Computed values

When H_i near the a-HfO$_{2}$/1L-WS$_{2}$ interface (5.6 Å into the amorphous HfO2 from interface 2, bonded to 1 O at charge +1, bonded to 3 Hf at charge -1) is calculated with TASK (remark: one site in one model; the H stays a proton, with its electrons on the stack's own atoms; its depth differs with its charge; the same calculation in HSE06 missed its lab check), the effective electron correlation energy, U_eff, of the defect in charge state 0 is -4.32 eV. When *AlHI → *AlH + *I on Ni$_{2}$Al$_{3}$(10$\bar{1}$1) (Al-terminated) is calculated with harmonic transition-state theory on RPBE//rev-vdW-DF2 (remark: the saddle has no imaginary mode on a rigid slab), the log10 k$_{fwd}$ (s⁻¹) at 200 °C is 7.4, the log10 k$_{fwd}$ (s⁻¹) at 300 °C is 8.3, the log10 k$_{fwd}$ (s⁻¹) at 400 °C is 8.9 and the log10 k$_{b}$ (s⁻¹ per site, unit coverages) at 300 °C is 5.2. We ran r2SCAN+rVV10 on rescaled PBEsol geometries on the (335) surface of TiN (Fm-3m) (unreconstructed, vicinal to Ti-ended (111), second lowest-energy edge termination in PBEsol at midway chemical potentials, whose least coordinated atom is Ti with 3 neighbours, with 0.33 more N atoms per period than the crystal and its terraces would have) (remark: not checked against measurements; run without spin, though a magnetic state lies lower) and found that its surface energy (chemical potentials midway between the pure elements' limits) is 3.94 J m⁻². When an unsupported 6-cation-layer slab model of the (10$\bar{1}$0) surface of α-Ga$_{2}$O$_{3}$ (corundum, R$\bar{3}$c) (indexed on a 5.0 × 5.0 × 13.4 Å cell, bare) is calculated with PBEsol on r2SCAN+rVV10 geometries (remark: not checked against measurements; it may have no barrier to the lower form; only metastable), the surface energy (mean of both faces) is 1.57 J m⁻², the relative energy referenced to the β (C2/m) bulk phase is 571.9 meV per cation and the absolute difference in E$_{vac}$ between the top and bottom surfaces is 0.00 eV. When a Si dangling bond (backed by three Si) with added F near the interface of HfSiO4 on Si(001) (0.6 Å into the Si from interface 2, the lower (001) face of Si against HfSiO4) is calculated with HSE06 hybrid DFT (remark: one site in one model; the site was built around H, so may be tight; a lower structure may be missing; not checked against measurements), the binding energy of F relative to a free F atom (positive if bound), charge state 0 before and after binding is 5.65 eV, the F detachment energy to a free atom (electron chemical potential at the Si valence band top, positive if bound) is 5.56 eV, the energy required to remove F as a free atom with E$_{F}$ at the center of the Si bandgap is 5.65 eV and the fluorine binding energy referenced to the free atom for a Fermi level at the silicon conduction band edge (positive when bound) is 5.38 eV. We ran r2SCAN+rVV10 on the reaction NH3 → NH2* + H* (dissociative adsorption) on clean tungsten (110) surface (1.13 nm² cell) and found that its transition-state Bader charge of the reacting W atom is 0.06 e, its transition-state Bader charge of the reacting N atom is -1.20 e and its transition-state Bader charge of the reacting H atom is 0.09 e. We ran DFT (PBEsol) on the band of the skeletal bend at C bonded to three C and Hf (mixed with the skeletal bend at CH bonded to two C and Hf; the higher in wavenumber of 2 such; 2 modes per cell) at the reacting site after the step Si-H* + Hf(MeCp)2Me(OMe) → Si-Hf(MeCp)2(OMe)* + CH4 on Si(100)-(2×1) with the dangling bond of each dimer atom saturated by H (1.2 nm² cell) (remark: the product may have lower forms) and found that its harmonic freq. (intensity-weighted avg.) is 615 cm-1. We ran r2SCAN-D4/SMD//B3LYP-D4 on the Ge-H cleavage reaction between F⁻(aq) and the GeH$_{2}$(SiH$_{3}$)-H cluster model of SiGe (3 further explicit waters, etchant at 1 mol/L, direct path with no adduct) (remark: this method missed its lab check) and found that its Gibbs energy of the transition state relative to the separated reactants (Ge-F forms, Ge-O forms, Ge-H breaks and H transfer, 25 °C) is 151.9 kJ/mol. We ran rev-vdW-DF2 on the reaction Ti(Cp)* + H* → Ti* + CpH* on Si/Ti-terminated Ti5Si3(0001) (remark: this method missed its lab check; the program warned about an electronic state; the path's real top is probably higher; only an estimate, as no saddle converged) and found that its activation barrier with respect to the separately adsorbed reactants is 2.99 eV. We ran harmonic transition-state theory on RPBE//rev-vdW-DF2 on the reaction Zr(C2H5)Cp2Cl* + H* → ZrCp2Cl* + C2H6* on Al-terminated D023-ZrAl3(110) and found that its log10 k$_{b}$ (s⁻¹ per site, unit coverages) at 300 °C is -5.7. We ran r2SCAN on r2SCAN+rVV10 geometries on a freestanding Hf$_{0.5}$Zr$_{0.5}$O$_{2}$ membrane with (010) faces and 6 cation layers, derived from the antipolar orthorhombic Pbca polymorph (indexed on a 10.0 × 5.2 × 5.1 Å cell, Hf and Zr in alternate planes, with 2 × (O replaced by 2 F) on each face per 51 Å² cell) (remark: not checked against measurements; the bare film is only metastable) and found that its total-energy change per oxygen atom of the bare film replaced by 2 F, with uptake of HF and release of H$_{2}$O (exothermic if negative) is -3.038 eV. We ran PBEsol on r2SCAN+rVV10 geometries on a free-standing (001) film of 6 cation layers cut from polar orthorhombic (Pca21) ZrO2 (polar axis c, 1×2 cell, with 1 × (F⁻ added on the positive face and O replaced by F on the negative face) per 53 Å² cell) (remark: not checked against measurements; includes the effect of the field from its faces' net charge; rough, as the bare film leaves this phase) and found that its ΔE per added surface charge pair vs. the bare slab (HF consumed, H$_{2}$O released, ΔE < 0 is favorable) is -0.714 eV. When aniline adsorbed on bare tetragonal SrTiO3(001), SrO-ended (coverage 0.83 per nm², intact) is calculated with HSE06-D3//r2SCAN+rVV10 (remark: the real surface's reconstruction is left out), the E$_{ad}$ (negative values indicate attraction to the surface) is -1.18 eV. We ran G0W0@ωB97X-D3(BJ)//ωB97X-D3(BJ) on gaseous SiF2(NHMe) (name: difluoro(methylamido)silicon) (remark: not checked against measurements) and found that its binding energy of occupied level 1, counted from the highest, with levels of like energy grouped is 8.8 eV, its binding energy of occupied level 2, counted from the highest, with levels of like energy grouped is 10.3 eV, its binding energy of occupied level 3, counted from the highest, with levels of like energy grouped is 11.0 eV, its binding energy of occupied level 4, counted from the highest, with levels of like energy grouped is 13.9 eV, its binding energy of occupied level 5, counted from the highest, with levels of like energy grouped is 15.2 eV and its binding energy of occupied level 6, counted from the highest, with levels of like energy grouped is 15.3 eV. When platinum (Fm$\bar{3}$m) (in tension along [111], other stresses relaxed) is calculated with r2SCAN meta-GGA (remark: a lower, probably false magnetic state was set aside), the transverse strain perpendicular to the loading direction and to [1$\bar{1}$0] at 1% tensile strain is -0.4 % and the transverse strain perpendicular to the loading direction and to [1$\bar{1}$0] at 2.5% tensile strain is -0.9 %. We ran r2SCAN ΔSCF on r2SCAN+rVV10 geometries on a surface Cu atom (bonded to H and 9 Cu; level with the adsorbate-free surface's top heavy atom; one of 6 alike) beside reacted SnH4 (split into H2Sn (on Cu) and 2 × H (on Cu)) on bare Cu(111) slab (coverage 1.14 per nm²) (remark: its lab check passed, but had no case like this; other products may be lower) and found that its Cu 2p3/2 core-level binding energy (CLBE, Fermi-level reference, aligned to one measured peak) is 932.69 eV, its XPS chemical shift of Cu 2p3/2 from the substrate component is -0.12 eV, its initial-state part of BE(Cu 2p3/2) − BE(substrate Cu 2p3/2) is -0.17 eV and its ΔBE_final(Cu 2p3/2) vs. substrate peak is 0.05 eV. When an O atom (bonded to 2 In and 2 Ga at 1.89 to 2.47 Å) in amorphous indium gallium zinc oxide with an atomic ratio of In:Ga:Zn = 3:2:1 (defect-free, quenched sample 8) is calculated with r2SCAN meta-GGA (remark: such values missed their lab check; a learned potential made the glass), the ¹⁷O NMR quadrupolar coupling parameter C_Q is 3.97 MHz and the asymmetry parameter of the nuclear quadrupole interaction is 0.81. We ran r2SCAN on r2SCAN+rVV10 geometries on a C atom (in C5HF6O2, which has no bond to the surface; bonded to O and 2 C; one of 2 alike) of reacted hexafluoroacetylacetone (enol) (split into C5HF6O2 (with no bond to the surface) and H (on O)) on GaN(0001) with 75% OH and 25% H$_{2}$O on the top-layer Ga sites (coverage 0.95 per nm²) (remark: the slab has an unscreened polarization field; the surface is metastable, as it has a lower form; other products may be lower; less sure, as electrons probably drifted into a level that the hole pulls down) and found that its Q$_{Bader}$ of C (final state, incl. core-hole charge) is -0.21 e and its increase in the adsorbate's Bader electron population with the core hole (an overestimate of the charge transfer) is 0.13. When O at an interstitial site in amorphous In-Zn oxide (In:Zn = 1:2 at. ratio) (mean over sites) is calculated with r2SCAN meta-GGA (remark: a learned potential made the glass; not checked against measurements, and a related check on crystals missed; the RPA puts such levels lower in energy), the E$_{c}$ − ε(0/2−) is 0.59 eV. We ran r2SCAN+rVV10 on the band of the Ru-O stretch of O bonded to C and Ru (2 modes per cell) at the reacting site before the step W(CO)5* → W(CO)4* + CO* (earlier: W(CO)6 dissociates at its bond to CO) on bare Ru(0001) (1.0 nm² cell) and found that its mean bond distance of the stretching bonds is 2.207 Å, its longitudinal Cartesian force constant between the bonded atoms is 5.1 eV/Å² and its contribution of the assigned motion to the band is 41 %. We ran RPBE on r2SCAN geometries on one impact of a neutral 5 eV H atom on unsupported ML h-BN (incident along the normal, aimed at a point 0.1 Å from the highest B atom, on a line that passes 0.10 Å from B at the top and 1.38 Å from N at the top, slab at 0 K, at the moment of the greatest force on the projectile) (remark: not checked against measurements; one trajectory, not a mean) and found that its potential energy U, with U = 0 for the slab at rest and the projectile infinitely far away is 4.84 eV. We ran rev-vdW-DF2 on r2SCAN+rVV10 geometries on the reaction Si-Si + H2S → Si-SH + H-Si of one molecule with one Si-Si bond in a-Si:H with 10 at.% H (H$_{12}$Si$_{108}$ model) (at one 2.39 Å bond picked for a low transition state, with the attacked Si bonded to 4 Si, and the leaving Si to 4 Si at angles of 94°, 120° and 124° to the bond) (remark: barely checked against measurements; a learned potential made the glass; other bonds change too; some cells of the glass have a lower form; probably about 0.2 eV too low, to judge by coupled cluster on molecules) and found that its reaction barrier measured from the free molecule and the empty glass is 0.69 eV. When an ordered monolayer of the alkene C20H40 (Ge-H* + R-CH=CH2 → Ge-CH2CH2R*, R = octadecyl) on Ge(111), with one H on each top Ge atom (4.81 molecules per nm², 2 per cell) is calculated with BEEF-vdW on rev-vdW-DF2 geometries (remark: this kind of calculation missed its lab check; such changes were mostly too negative), the vacuum level shift ΔE$_{vac}$ on coating, excluding band bending is -0.92 eV. We ran LDA on r2SCAN+rVV10 geometries on a free-standing (100) film of 6 cation layers cut from polar orthorhombic (Pca21) HfO2 (polar axis c, 1×2 cell, bare, doped with 2 Sm for Hf and 1 O vacancy per 51 Å² cell, dopants in the middle layers) (remark: not checked against measurements; the doped film is only metastable; includes a rearrangement of a face) and found that its Sm solution energy with bixbyite Sm$_{2}$O$_{3}$ as source and monoclinic HfO$_{2}$ as sink is 0.742 eV per Sm and its unsigned change in vacuum-level step relative to the undoped film is 0.64 eV.